DFT results

Task: estimate the DFT-PBE result for tantalum replacing niobium in C40 niobium disilicide (11.1% Ta).
Answer: average DOS within approximately ±0.4 eV of the Fermi level 0.318 states/eV per atom

Q: What does PBE+D3(BJ) give for a sheet of WTe2 (Pmn21) (1 layer)?
A: The energy of cleavage is 0.58 J m⁻².

Q: What does DFT-HSE06 give for a sheet of Sb4Se3Te3 (C2/m) (2 layers)?
A: The electron affinity χ is 4.56 eV.

Q: What does DFT-PBEsol give for ZrPt3Si4 (Pm) (under -3% of biaxial strain in the (001) plane (on the ordered crystal's own axes))?
A: The average DOS within approximately ±0.4 eV of the Fermi level is 0.479 states/eV per atom.

Q: What does PET-OMAD-S (machine-learned potential) give for Ga substituting for Tl in Zr3Tl (Pm-3n) (1 in 8)?
A: The energy of substitution is -0.67 eV.

Task: estimate the DFT-PBEsol result for a neutral vacant silicon site in thorium monosilicide (P63/mmc) (32-atom cell, Si-rich).
Answer: ΔE_f 1.74 eV

Q: What does DFT-PBEsol give for Mg2Si2As3P (C2)?
A: The incompressibility is 65 GPa.

Q: What does MACE-MPA-0 (machine-learned potential) give for a neutral Al-on-Mo antisite (next to 12 Al) in Mo2CuAl5 (P4/mmm) (32-atom cell, from the pure elements)?
A: The ΔE_f is 1.31 eV.

Q: What does PBE+D3(BJ) give for a nanosheet of BiSbSe3 (R3m) (2 layers)?
A: The mean nearest-neighbor separation is 2.862 angstrom, the out-of-plane distance between the outermost atoms is 16.43 angstrom and the mean spacing of neighbouring layers is 9.477 angstrom.

Task: estimate the DFT-PBEsol result for a Ta2W2CN3(11-20) slab (P3m1) (7.3 Å film).
Answer: surface energy per unit area 3.08 J m⁻²

In experiments on bulk MgSe (zincblende, F-43m), the band gap is 4.0 eV.
Task: estimate the HSE06@PBE result for the (11-20) surface of wurtzite MgSe (P63mc) (4.2 Å film).
Answer: computed E_g (direct) 4.125 eV

Q: What does AM05 give for a neutral vacant aluminum site (4-fold site) in sillimanite (Al2SiO5) (32-atom cell)?
A: The total spin moment m_s of the cell is 3 μ_B and the maximum local spin moment is 0.766 μ_B.